Calculated properties

compound, symmetry, case, functional, remark, result, experiment
Co6RuFeSi8, No. 146, -, SevenNet-l3i5 (machine-learned potential), -, elastic constant C44 66.96 GPa; Poisson's ratio (Hill average) 0.339; longitudinal speed of sound in a polycrystal 6.610 km/s; transverse speed of sound in a polycrystal 3.264 km/s; elastic Debye temperature 487.2 K, -
TiMg2GeO6, No. 146, -, rigid-ion Morse (force field), -, elastic constant C44 80.88 GPa; Poisson's ratio (Hill average) 0.290; longitudinal speed of sound in a polycrystal 8.334 km/s; transverse speed of sound in a polycrystal 4.534 km/s; elastic Debye temperature 696.1 K, -
Ag4AsCl, No. 166, -, PET-MAD-S 1.6 (machine-learned potential), -, elastic constant C44 0.82 GPa, -
LiInTe2, P3m1, -, PBEsol, doubtful, elastic constant C44 5.96 GPa; Poisson's ratio (Hill average) 0.353; longitudinal speed of sound in a polycrystal 2.687 km/s; transverse speed of sound in a polycrystal 1.281 km/s; elastic Debye temperature 135.1 K, -
β-molybdenum disilicide, No. 180, -, PBEsol, -, elastic constant C44 149.0 GPa; Poisson's ratio (Hill average) 0.210; longitudinal speed of sound in a polycrystal 8.260 km/s; transverse speed of sound in a polycrystal 5.004 km/s; elastic Debye temperature 696.0 K, "MoSi2 (I4/mmm): Debye temperature = 684 K; MoSi2 (tetragonal, I4/mmm): Poisson's ratio = 0.165"
ordered Si0.5Ge0.5, No. 186, in the SiSn lattice, PBE, -, elastic constant C44 31.99 GPa; Poisson's ratio (Hill average) -0.118; longitudinal speed of sound in a polycrystal 4.683 km/s; transverse speed of sound in a polycrystal 3.482 km/s; elastic Debye temperature 367.7 K, -
ordered Mg2Sn0.25Si0.25Ge0.5, No. 139, -, LDA, -, elastic constant C44 44.23 GPa, -
B2 RhMn, -, -, LDA, -, elastic constant C44 132.8 GPa; largest spin moment on one atom 3.235 μB; Poisson's ratio (Hill average) 0.311; longitudinal speed of sound in a polycrystal 5.992 km/s; transverse speed of sound in a polycrystal 3.141 km/s; elastic Debye temperature 445.2 K, "RhMn (tetragonal CuAu (L1_0) type, P4/mmm): ordered moment = 2.3 μB (for Mn, 77 K, neutron diffraction)"